Simulation summary

formula; space group; case; method; remark; result
cubic Cu; Fm-3m; in uniaxial strain normal to (110), lateral lattice held; RPBE; past the first instability in r2SCAN; "true axial stress σt under 37.5% tensile strain 17.2 GPa; true axial stress σt under 38.2% tensile strain 17.2 GPa; true axial stress σt under 39% tensile strain 17.2 GPa; true axial stress σt under 39.8% tensile strain 17.2 GPa; true axial stress σt under 40.5% tensile strain 17.2 GPa; true axial stress σt under 42% tensile strain 17.2 GPa"
organosilicate glass (SiCOH) with one methyl group to three Si (modelled as Si30C10O55H30); -; reaction Si-O + H2O → Si-OH + H-O of one molecule with one Si-O bond, at one 1.62 Å bond picked as typical, with the attacked Si bonded to 4 O, and the leaving O to 2 Si at an angle of 132° to the bond; r²SCAN on r²SCAN+rVV10 geometries; "barely checked against measurements; the glass is a bond-switching model; probably about 0.2 eV too low, to judge by coupled cluster on molecules"; "transition-state energy relative to the gas-phase molecule and pristine glass 1.62 eV; energy barrier relative to the most stable pre-reaction complex at the bond 1.95 eV"